- double perovskite RuLaCa₂O₆: r²SCAN C11 208 GPa, C12 117 GPa, C13 86.3 GPa, C22 235 GPa, C23 73.0 GPa, C33 207 GPa
- tetragonal Ga₄Cu₃Se₈ (space group P4̄, #81): r²SCAN C16 0.0 GPa
- Sr8AuGa2 (space group C2/m): r²SCAN C11 27.1 GPa, C12 14.2 GPa, C13 13.4 GPa, C22 39.1 GPa, C23 14.3 GPa, C33 35.8 GPa
- monoclinic C₅H₄AgF₃N₂O₃S (space group C2/c, #15): r2SCAN+rVV10 C11 17.1 GPa, C12 11.0 GPa, C13 8.3 GPa, C22 23.9 GPa, C23 15.6 GPa, C33 29.6 GPa
- triclinic Ag₂SrSiSe₃S (space group P1, #1): r2SCAN+rVV10 C45 3.1 GPa, C46 -1.2 GPa, C56 0.6 GPa
- orthorhombic indium diiodide (space group Pnna, #52): r2SCAN+rVV10 C44 5.1 GPa, C55 4.0 GPa, C66 7.4 GPa
- MgZnO2 (space group Pmc21): r²SCAN C44 46.7 GPa, C55 46.5 GPa, C66 45.1 GPa
- Mg2PdBi (space group P4/mmm): r²SCAN C11 103 GPa, C12 54.4 GPa, C13 51.0 GPa, C33 61.2 GPa, C44 7.9 GPa, C66 18.3 GPa
- monoclinic InPtPd (space group C2/m, #12): r²SCAN C44 65.9 GPa, C55 43.5 GPa, C66 67.5 GPa, C15 12.0 GPa, C25 -0.1 GPa, C35 -21.2 GPa
- hexagonal TlGd₂ (space group P6₃/mmc, #194): r²SCAN C11 90.9 GPa, C12 51.4 GPa, C13 27.0 GPa, C33 93.7 GPa, C44 30.5 GPa
- tetragonal Fe₂DySi₂ (space group I4/mmm, #139): r²SCAN C11 194 GPa, C12 113 GPa, C13 83.0 GPa, C33 250 GPa, C44 78.6 GPa, C66 103 GPa
- monoclinic IrGe₂ (space group C2/m, #12): r²SCAN C46 17.6 GPa
- NH4Be2(BO3)F2 (space group R3): r2SCAN+rVV10 C15 1.1 GPa
- monoclinic Ni₃Ca₄C₅ (space group C2/m, #12): r²SCAN C46 -0.8 GPa
- YSc5Al6 (space group Immm): r²SCAN C11 174 GPa, C12 70.7 GPa, C13 -8.3 GPa, C22 97.4 GPa, C23 67.8 GPa, C33 173 GPa
- tetragonal ordered LaMg₀.₅Zn₀.₅ (space group P4/mmm, #123): r²SCAN C11 56.8 GPa, C12 36.7 GPa, C13 32.3 GPa, C33 49.6 GPa, C44 36.4 GPa, C66 33.5 GPa